Computed values

* amorphous In-Ga-Zn-O (In:Ga:Zn = 1:3:6), Ga atom (bonded to 4 O; 3.67 Å from the defect) at an O vacancy (charge 0; the missing O was bonded to 1 Ga and 3 Zn; nearest metals Ga at 1.6 Å, Zn at 1.7 Å, Zn at 1.8 Å, Zn at 2.7 Å and Zn at 3.0 Å): LAK on r2SCAN geometries (remark: such values missed their lab check; a learned potential made the glass; the sign means little, as η is near 1) ⁷¹Ga quadrupole coupling C_Q (eQV_zz/h) 19.3 MHz
* amorphous In-Ga oxide (In:Ga = 1:2), Ga atom (bonded to 4 O; 4.00 Å from the defect) at interstitial H (charge -1; as H on metal; nearest metals Ga at 1.5 Å, In at 2.7 Å, Ga at 2.8 Å, Ga at 3.5 Å and Ga at 3.6 Å): HSE06 on r2SCAN geometries (remark: such values missed their lab check; a learned potential made the glass; usually not the lowest form at this charge; includes a lasting rearrangement of the glass; the sign means little, as η is near 1) ⁷¹Ga quadrupole coupling C_Q (eQV_zz/h) -22.3 MHz
* a-InGaZnO4, Ga atom (bonded to 4 O; to 5 O without the defect; 2.43 Å from the defect) at an O vacancy (charge +2; the missing O was bonded to 2 Ga and 1 Zn; nearest metals Zn at 2.1 Å, Ga at 2.4 Å, Zn at 2.9 Å, Ga at 2.9 Å and In at 3.1 Å): LAK on r2SCAN geometries (remark: such values missed their lab check; a learned potential made the glass) ⁷¹Ga quadrupole coupling C_Q (eQV_zz/h) -17.5 MHz
* amorphous Ga-Zn oxide (Ga:Zn = 1:1), Ga atom (bonded to 4 O; 3.89 Å from the defect) at an O vacancy (charge 0; the missing O was bonded to 1 Ga and 3 Zn; nearest metals Zn at 1.6 Å, Zn at 1.6 Å, Zn at 1.9 Å, Ga at 2.2 Å and Ga at 3.2 Å): HSE06 on r2SCAN geometries (remark: such values missed their lab check; a learned potential made the glass) ⁷¹Ga quadrupole coupling C_Q (eQV_zz/h) 19.8 MHz
* amorphous In-Ga-Zn oxide (In:Ga:Zn = 2:3:1), Ga atom (bonded to 4 O; to 5 O without the defect; 2.31 Å from the defect) at an O vacancy (charge +2; the missing O was bonded to 1 In and 2 Ga; nearest metals Ga at 1.9 Å, Ga at 2.3 Å, In at 2.5 Å, In at 3.0 Å and Ga at 3.2 Å): HSE06 on r2SCAN geometries (remark: such values missed their lab check; a learned potential made the glass) ⁷¹Ga quadrupole coupling C_Q (eQV_zz/h) 16.7 MHz
* amorphous In-Ga-Zn-O (In:Ga:Zn = 5:1:6), Ga atom (bonded to 4 O; 2.24 Å from the defect) at interstitial H (charge -1; as H on metal; nearest metals In at 1.8 Å, Ga at 2.2 Å, Zn at 2.6 Å, Zn at 2.7 Å and Ga at 2.9 Å): LAK on r2SCAN geometries (remark: such values missed their lab check; a learned potential made the glass; usually not the lowest form at this charge) ⁷¹Ga quadrupole coupling C_Q (eQV_zz/h) -12.9 MHz
* amorphous indium-gallium oxide (1:5 In:Ga), Ga atom (bonded to 4 O; 2.72 Å from the defect) at an O vacancy (charge +2; the missing O was bonded to 2 Ga; nearest metals Ga at 2.7 Å, Ga at 2.7 Å, Ga at 2.9 Å, Ga at 2.9 Å and Ga at 3.4 Å): HSE06 on r2SCAN geometries (remark: such values missed their lab check; a learned potential made the glass; includes a lasting rearrangement of the glass) ⁷¹Ga quadrupole coupling C_Q (eQV_zz/h) 28.0 MHz
* amorphous Ga2O3, Ga atom (bonded to 4 O; to 5 O without the defect; 3.64 Å from the defect) at interstitial H (charge -1; as H on metal; nearest metals Ga at 1.6 Å, Ga at 2.5 Å, Ga at 3.0 Å, Ga at 3.2 Å and Ga at 3.3 Å): LAK on r2SCAN geometries (remark: such values missed their lab check; a learned potential made the glass; usually not the lowest form at this charge; includes a lasting rearrangement of the glass; the sign means little, as η is near 1) ⁷¹Ga quadrupole coupling C_Q (eQV_zz/h) 8.9 MHz
* amorphous In-Ga-Zn-O (In:Ga:Zn = 5:1:3), Ga atom (bonded to 4 O; 3.25 Å from the defect) at an O vacancy holding one H (charge -1; as H on metal; the missing O was bonded to 2 In, 1 Ga and 1 Zn; nearest metals Ga at 1.8 Å, In at 2.1 Å, In at 2.2 Å, Zn at 2.2 Å and In at 3.5 Å): r²SCAN (remark: such values missed their lab check; a learned potential made the glass; it may ionize in a larger cell; metals trap two of the electrons, and in HSE06 such forms are almost never as stable as charge +1) ⁷¹Ga quadrupole coupling C_Q (eQV_zz/h) 13.2 MHz, η (EFG) 0.15
* amorphous In-Ga-Zn-O (In:Ga:Zn = 1:3:2), Ga atom (bonded to 4 O at 1.78 to 1.88 Å), non-defective cell, melt-quench realization 8: r2SCAN with semicore states (remark: such values missed their lab check; a learned potential made the glass) ⁷¹Ga quadrupole coupling C_Q (eQV_zz/h) -20.0 MHz
* amorphous In-Ga-Zn-O (In:Ga:Zn = 3:2:1), Ga atom (bonded to 4 O; 3.14 Å from the defect) at an O vacancy (charge +2; the missing O was bonded to 1 In, 2 Ga and 1 Zn; nearest metals In at 2.3 Å, Zn at 2.4 Å, Ga at 2.6 Å, Ga at 2.7 Å and Ga at 3.1 Å): r²SCAN (remark: such values missed their lab check; a learned potential made the glass) ⁷¹Ga quadrupole coupling C_Q (eQV_zz/h) 23.5 MHz, η (EFG) 0.53
* amorphous Ga-Zn oxide (Ga:Zn = 2:1), Ga atom (bonded to 4 O; 2.62 Å from the defect) at interstitial H (charge -1; as a hydroxyl; nearest metals Ga at 2.5 Å, Ga at 2.5 Å, Ga at 2.6 Å, Ga at 3.0 Å and Ga at 3.1 Å): HSE06 on r2SCAN geometries (remark: such values missed their lab check; a learned potential made the glass; metals trap two of the electrons; includes a lasting rearrangement of the glass) ⁷¹Ga quadrupole coupling C_Q (eQV_zz/h) 13.9 MHz
* amorphous gallium-zinc oxide (5:1 Ga:Zn), Ga atom (bonded to 4 O; 2.68 Å from the defect) at interstitial H (charge +1; as a hydroxyl; nearest metals Ga at 2.5 Å, Ga at 2.6 Å, Ga at 2.6 Å, Ga at 2.7 Å and Ga at 3.3 Å): HSE06 on r2SCAN geometries (remark: such values missed their lab check; a learned potential made the glass; includes a lasting rearrangement of the glass) ⁷¹Ga quadrupole coupling C_Q (eQV_zz/h) 20.1 MHz
* amorphous In-Ga oxide (In:Ga = 1:1), Ga atom (bonded to 5 O; 2.51 Å from the defect) at interstitial H (charge +1; as a hydroxyl; nearest metals Ga at 2.4 Å, Ga at 2.5 Å, Ga at 2.5 Å, Ga at 2.6 Å and In at 3.2 Å): r²SCAN (remark: such values missed their lab check; a learned potential made the glass) ⁷¹Ga quadrupole coupling C_Q (eQV_zz/h) -27.1 MHz, η (EFG) 0.42
* amorphous In-Ga-Zn-O (In:Ga:Zn = 1:4:1), Ga atom (bonded to 4 O; 3.02 Å from the defect) at an O vacancy holding two H (charge +2; as one H on metal and a hydroxyl; the missing O was bonded to 2 Ga and 1 Zn; nearest metals Ga at 1.9 Å, Ga at 2.2 Å, Zn at 2.6 Å, Ga at 3.0 Å and Ga at 3.6 Å): LAK on r2SCAN geometries (remark: such values missed their lab check; a learned potential made the glass) ⁷¹Ga quadrupole coupling C_Q (eQV_zz/h) -10.9 MHz
* amorphous gallium-zinc oxide (1:2 Ga:Zn), Ga atom (bonded to 4 O; 3.53 Å from the defect) at an O vacancy (charge +2; the missing O was bonded to 1 Ga and 3 Zn; nearest metals Zn at 2.5 Å, Zn at 2.7 Å, Zn at 2.8 Å, Zn at 2.9 Å and Ga at 3.0 Å): LAK on r2SCAN geometries (remark: such values missed their lab check; a learned potential made the glass; includes a lasting rearrangement of the glass; the sign means little, as η is near 1) ⁷¹Ga quadrupole coupling C_Q (eQV_zz/h) 17.4 MHz
* amorphous In-Ga oxide (In:Ga = 2:1), Ga atom (bonded to 5 O; 2.85 Å from the defect) at interstitial H (charge -1; as H on metal; nearest metals Ga at 1.7 Å, In at 2.2 Å, In at 2.8 Å, Ga at 2.9 Å and Ga at 3.1 Å): LAK on r2SCAN geometries (remark: such values missed their lab check; a learned potential made the glass; the structure isn't a minimum in HSE06; usually not the lowest form at this charge) ⁷¹Ga quadrupole coupling C_Q (eQV_zz/h) 21.0 MHz
* amorphous In-Ga-Zn-O (In:Ga:Zn = 1:2:1), Ga atom (bonded to 5 O at 1.89 to 2.06 Å), non-defective cell, melt-quench realization 8: r2SCAN with semicore states (remark: such values missed their lab check; a learned potential made the glass) ⁷¹Ga quadrupole coupling C_Q (eQV_zz/h) 9.4 MHz
* amorphous In-Ga-Zn-O (In:Ga:Zn = 1:1:4), Ga atom (bonded to 4 O; 3.28 Å from the defect) at an O vacancy holding two H (charge +2; as one H on metal and a hydroxyl; the missing O was bonded to 1 In, 1 Ga and 2 Zn; nearest metals Ga at 1.9 Å, Zn at 2.0 Å, In at 2.6 Å, Ga at 3.3 Å and Zn at 3.5 Å): r²SCAN (remark: such values missed their lab check; a learned potential made the glass; the structure isn't a minimum in HSE06) ⁷¹Ga quadrupole coupling C_Q (eQV_zz/h) -10.1 MHz, η (EFG) 0.54